Crystal	Symmetry	Functional	Maximum phonon energy [meV]
LaOs2Si2	I4/mmm	r²SCAN	51
TiHfN₂	P4/mmm	r²SCAN	80